Simulation summary

1. Mo₃MnN₄ (molybdenum manganese nitride) in P2/m: SevenNet-0 (machine-learned potential) bulk elastic modulus 291 GPa
2. CdBiO₂Cl in P2₁/m, uniaxially strained by +1% along [001]: PBE+D3(BJ) (remark: doubtful) harmonic average of the effective mass of holes over crystal directions 2.027 m_0
3. Pd₂Ni₃ intermetallic in C2/m, ferromagnetically ordered: WC N(E) within ~0.4 eV of E_F 1.449 states/eV per atom, spin polarization near the Fermi level -66.74 %, maximum site-projected spin moment 0.781 μB
4. SnGeSiSe6 in P2: PBEsol mean atomic volume 35.3 Å³/atom
5. TaPt₂Se₄Te₂ in C2/m: rSCAN N(E) within ~0.2 eV of E_F 0.660 states/eV per atom
6. Pb₄S₂SeTe in P2/m: PBE formation energy from the elements -0.50 eV atom⁻¹
7. wurtzite aluminum nitride: WC calculated energy band gap 3.98 eV; vs experimental value: band gap = 6.3 eV (hexagonal)
8. Ga₂PAs in Pmn2₁, uniaxially strained by +0.8% along [010]: HSE06@PBE calculated E_g^dir 1.927 eV; vs experimental value: GaP0.5As0.5 (alloy, F-43m): smallest direct gap = 2.04 eV (polycrystal, 1e+17 carriers per cm³, 300 K, electroreflectance)
9. In₂AsSb in P-4m2, at 3 GPa: r2SCAN mean atomic volume 30.1 Å³/atom
10. HfZr₂Ti₂N₅ (hafnium zirconium titanium nitride) in C2/m, biaxially strained by +2% in the (001) plane: PBE N(E) within ~0.2 eV of E_F 0.416 states/eV per atom, E_strained − E_unstrained 13.51 meV atom⁻¹, mean in-plane normal stress in the tension-positive convention 9.547 GPa
11. boron nitride (BN) in F-43m, under uniaxial strain of +2.4% in the [110] direction, other dimensions fixed: r2SCAN static dielectric constant κ 7.1; vs experimental value: unstrained BN (cubic, F-43m): static permittivity = 7.1 (300 K, IR reflectivity)
12. ZrMoSe₃Te in P3m1, biaxially strained by -1.6% in the (0001) plane: rev-vdW-DF2 mean atomic volume 23.0 Å³/atom
13. B2 AuCd in Pm-3m, +1% biaxial strain in the (110) plane: PET-OMAD-S (machine-learned potential) E_strained − E_unstrained 1.586 meV atom⁻¹, mean in-plane normal stress in the tension-positive convention 1.353 GPa
14. WVO4 in P21/c, spins alternating (001) planes: LDA+U (remark: doubtful: it includes the strain energy of another functional's geometry) energy difference E − E_FM (reference initialized as FM) 94.78 meV per V atom
15. Eu₂CrC₄ (europium chromium carbide) in Ibam: PBE+U unit cell dimension a 8.046 angstrom, unit cell dimension b 10.33 angstrom, c-axis lattice parameter 5.432 angstrom
16. AgCu₃O₂ (silver copper oxide) in R-3m: GW (G0W0 from PBE) calculated energy band gap 1.42 eV
17. GeSiN₂O in Cm, biaxially strained by -1.5% in the (001) plane: PBE distance from N to its farthest first-shell neighbor 1.854 angstrom, (001) out-of-plane strain 0.843 %
18. 1T-platinum diselenide, ε_biax = +2% in the (0001) plane, all other strains zero: PBE+D3(BJ) (remark: without LO-TO splitting) maximum zone-center phonon frequency (no LO-TO splitting) 210 cm-1
19. CuAu-ordered AlInAs₂, uniaxially strained by +0.8% along [110]: GW (G0W0 from PBE) calculated E_g^dir 1.158 eV
20. chromium gallium carbide MAX phase, uniaxially strained by -1.5% along [1-100]: PBEsol mean transverse strain ε_trans 0.356 %
21. germanium carbide (GeC), ultrathin sheet, uniaxial ε = -0.8% along the shortest lattice translation: PBEsol (remark: without LO-TO splitting) maximum zone-center phonon frequency (no LO-TO splitting) 877 cm-1
22. Pt₃Te₂ (platinum telluride), ultrathin sheet, isotropic in-plane strain of +1%: PBE calculated energy band gap 0.00 eV
23. MgScSe₂I in I-4m2: GLLB-SC calculated energy band gap 3.70 eV
24. InGaAlN₃ (indium gallium aluminum nitride) in Cm: PET-OMat-S+D3(BJ) (machine-learned potential) isotropic shear modulus μ (Hill approximation) 88.44 GPa, E_VRH 224.6 GPa